DFT results

the gold lead arsenide AuPbAs [P3m1, No. 156] was studied in PBEsol, where its C33 equals 70.82 GPa, its C44 equals 20.69 GPa, its Hill-averaged Poisson ratio equals 0.370, its isotropic aggregate VP equals 2.906 km/s, its speed of sound (shear waves, polycrystal) equals 1.320 km/s and its ΘD (elastic) equals 154.5 K.
Within SG4, RbCaSbI6 [P312] is found to have a C33 of 6.36 GPa, a C44 of 2.92 GPa, a Hill-averaged Poisson ratio of 0.332, an isotropic aggregate VP of 1.704 km/s, a speed of sound (shear waves, polycrystal) of 0.855 km/s and a ΘD (elastic) of 78.05 K.
the rubidium zinc antimonide Rb4ZnSb2 [R-3m, No. 166] was studied in PBEsol, where its C33 equals 30.95 GPa, its C44 equals 2.62 GPa, its Hill-averaged Poisson ratio equals 0.316, its isotropic aggregate VP equals 2.396 km/s, its speed of sound (shear waves, polycrystal) equals 1.243 km/s and its ΘD (elastic) equals 115.6 K.
Within BEEF-vdW, the rubidium silver titanium fluoride RbAgTiF6 [P312, No. 149] is found to have a C33 of 17.91 GPa, a C44 of 8.93 GPa, a Hill-averaged Poisson ratio of 0.345, an isotropic aggregate VP of 3.034 km/s, a speed of sound (shear waves, polycrystal) of 1.478 km/s and a ΘD (elastic) of 182.2 K.